Q: What does r²SCAN give for Ir diffusing by the vacancy mechanism in Ni₃Si (space group Pm3̄m) (substitutional on the Ni site, paired with V_Ni)?
A: The Bader charge of Ir (at the transition state) is -1.15 e, the magnetic moment of Ir (at the transition state) is 0 μB, the relaxation volume (at the transition state) is 2.9 Å³, the shortest Ir-Si distance (at the transition state) is 2.29 Å and the shortest Ir-Ni distance (at the transition state) is 2.45 Å.